non-crystalline SiO$_2$ with 4.1 surface OH per nm², reaction O-H* + O-Si(SiCl3)Cl2* → (O)2Si(SiCl3)Cl* + HCl (later ligand exchange; following O-H* + Si2Cl6 → O-Si(SiCl3)Cl2* + HCl; the grafted Si is bonded to one O of the surface; SiCl3 = trichlorosilyl), 1.45 nm² cell | r2SCAN+rVV10 (remark: one patch of a glass that a learned potential made) | zero-point correction to the activation barrier: -0.02 eV
Si(111), with one H on each top Si atom, etch step (*Si)2SiBr2 + Br(g) → (*Si)SiBr3 + *Si• (Br• breaking the Si-Si back bond; once the site has reacted with 1 HBr), 1.15 nm² cell | r2SCAN+rVV10 (remark: its electronic state is in doubt; the saddle covers only a later part of the step) | change in activation energy on including zero-point energy, with the barrier taken from the path's initial configuration: 0.00 eV